First-principles data

| formula | symmetry | case | theory | remark | result |
|---|---|---|---|---|---|
| an O vacancy with 2 N in place of 2 O beside it near the interface of amorphous HfO2 on amorphous In2O3 | - | 0.0 Å into the amorphous HfO2 from interface 1 | HSE06 | one site in one model; one charge is only metastable; the defect moves or rebonds away from this site; includes a wider rearrangement of the stack; this method missed its lab check | thermodynamic transition level ε(+3/+2) relative to the valence band maximum of amorphous In2O3 2.43 eV; thermodynamic transition level ε(+2/+1) relative to the valence band maximum of amorphous In2O3 3.03 eV; thermodynamic transition level ε(+2/0) relative to the valence band maximum of amorphous In2O3 2.52 eV |
| Ge–Ge bond scission by H2F3⁻ in water for the germanium model cluster GeH2(GeH3)–GeH3 | - | direct mechanism with no adduct intermediate, 3 additional explicit waters, etchant concentration 1 mol/L | LC-ωPBE-D3(BJ)/SMD//B3LYP-D4 | this method missed its lab check; the change with temperature is unreliable; ωB97M-V's barriers for Ge and SiGe are far above those from measured etch rates | decadic logarithm of the Eyring–Polanyi rate per bond in s⁻¹ at 80 °C with etchant at 1 mol dm⁻³ -12.6 |
| gas-phase reaction ZnF2 + NH3 → ZnF(NH2) + HF | - | - | ωB97M-V//PBE0-D3(BJ) in PySCF | not checked against measurements; the saddle lies below the separated products; the reactants first form a complex; the barrier from the reactants' complex may be much higher | one-step enthalpic barrier at 298 K, measured from the isolated reactants -14.6 kJ/mol |
| Mo(PF3)2 adsorbed on Si-terminated hexagonal MoSi2(10-11) | - | - | rev-vdW-DF2 | - | shortest adsorbate-to-substrate Mo–Si bond distance 2.47 Å; shortest bond between an Mo atom of the adsorbate and an Mo atom of the surface 2.92 Å; maximum Mo–P bond distance in the adsorbate 2.37 Å; maximum F–P bond distance in the adsorbate 1.59 Å |
| La-substituted polar orthorhombic Hf0.5Zr0.5O2 with La on 6.25% of cation sites and 1.56% of the O sites vacant to compensate it | - | (001) film, -3% biaxial strain, Hf15Zr15La2O63 SQS cell, single domain, axis 1 = long axis, axis 3 ∥ P (fluorite reference) | r²SCAN | not checked against measurements | e31 piezoelectric coefficient -0.63 C/m2; e32 piezoelectric coefficient -1.61 C/m2; e15 piezoelectric coefficient -0.01 C/m2; e24 piezoelectric coefficient 0.77 C/m2 |
| beta-SiC | - | O on the C site next to a Si vacancy defect, 3C polytype, charge +1, spin 3/2, about C3v symmetry, nucleus: Si with 4 C at 1.85 to 1.89 Å, 1.85 Å from the atom with the most spin, mean of 3 alike | DD-PBE0 on HSE06 geometries | a state with opposed spins is lower; not HSE06's ground state | spin-up minus spin-down electron count in the atom's Voronoi cell 0.011 electrons |
| rock-salt ScS | Fm-3m, No. 225 | cell and coordinates from the r²SCAN meta-GGA | LAK | - | specific Sharvin conductance, (001) plane 0.806 ×10¹⁵ S/m²; specific Sharvin conductance, (110) plane 0.881 ×10¹⁵ S/m²; specific Sharvin conductance, (111) plane 0.914 ×10¹⁵ S/m² |
| two-atom system of uncharged Ba and Ir in free space | - | lowest-energy electronic state found | scalar-relativistic r²SCAN | - | gap from the lowest to the next electron configuration found with the atoms 0.4 Å apart 0.03 eV; gap from the lowest to the next electron configuration found with the atoms 0.45 Å apart 0.51 eV; gap from the lowest to the next electron configuration found with the atoms 0.5 Å apart 0.70 eV; gap from the lowest to the next electron configuration found with the atoms 0.6 Å apart 0.63 eV; gap from the lowest to the next electron configuration found with the atoms 0.7 Å apart 0.83 eV; gap from the lowest to the next electron configuration found with the atoms 0.8 Å apart 0.24 eV |
| reaction H2* + I* → HI* + H* on N/Ti-terminated TiN(100) | - | - | rev-vdW-DF2 | this method missed its lab check; no saddle, and the path may rise further; the top lies below the separated reactants or products | proposed-path barrier height with the reactants adsorbed far apart as the zero of energy 1.81 eV |
| H_i defect in amorphous In-Ga oxide, cation ratio In:Ga = 1:1 | - | q = -1, O–H group with O–Ga = 1.87, 2.22 Å, O–In = 2.36 Å, H···O = 1.76 Å to the next O | r²SCAN | a learned potential made the glass; this method's wavenumbers just missed their lab check | harmonic ν(O-H) 3294 cm^-1; O–H bond distance 0.987 Å; QTAIM charge of H 0.61 e |
| the gas-phase reaction MoCl5(SH) → MoCl5 + SH | - | - | a collision-limit estimate on PBE0-D3(BJ) | not checked against measurements | log10 of an upper bound on the high-pressure rate constant in s⁻¹ at 200 °C 9.3; log10 of an upper bound on the high-pressure rate constant in s⁻¹ at 300 °C 10.7; log10 of an upper bound on the high-pressure rate constant in s⁻¹ at 400 °C 11.8 |
| Nb2N | P-31m, No. 162 | H at a vacancy trap on the N sublattice, energetically preferred N site, H adjacent to 6 Nb, includes forming the vacancy, H2 gas as the hydrogen source, removed atom going to pure nitrogen | RPBE on rescaled r²SCAN geometries | not checked against measurements | solution energy E_sol excluding zero-point energy 2.48 eV; heat of solution with the ZPE correction calculated in r2SCAN 2.50 eV |
| polar orthorhombic (Pca21) ZrO2 with Ba on 3.12% of the cation sites and compensating vacancies on 1.56% of the O sites | - | (001) film at +2% biaxial strain, one quasi-random Zr31BaO63 cell | r²SCAN+rVV10 | - | mean Bader charge on Ba atoms 1.54 e; mean Bader charge on Zr atoms 2.69 e; mean Bader charge on O atoms -1.35 e |
| two-atom system of uncharged Nb and Cs in free space | - | spin-polarized (unrestricted), lowest state found | scalar-relativistic r²SCAN | - | ⟨S**2⟩ at r = 0.35 Å 0.00; ⟨S**2⟩ at r = 0.4 Å 0.00; ⟨S**2⟩ at r = 0.45 Å 6.01; ⟨S**2⟩ at r = 0.5 Å 6.01; ⟨S**2⟩ at r = 0.6 Å 0.00; ⟨S**2⟩ at r = 0.7 Å 2.05 |
| Si(100)-(2×1) passivated with one Cl per dimer atom (two per dimer) | - | etch step (*Si)GeCl3 → *SiCl + GeCl2(g) (GeCl2 leaving; once the site has reacted with 2 Cl2; Ge in place of the reacting Si atom), cell area 1.18 nm² | RPBE//r²SCAN+rVV10 | r2SCAN+rVV10 missed its lab check on barriers; includes the strain of a crowded layer | E_TS − E_intermediate 0.39 eV; reverse reaction barrier with the products still adsorbed 1.53 eV; overall barrier height with desorption, max(E_j − E_i) for state j after state i 0.39 eV |
| ZrO2 in the monoclinic P21/c structure, Si content 6.25% of cation sites, uncompensated oxygen-vacancy content 1.56% of oxygen sites | - | zero stress, one Zr30Si2O63 special quasirandom structure (SQS) | PBEsol | not checked against measurements | theoretical E_gap (counting any defect levels) 2.24 eV |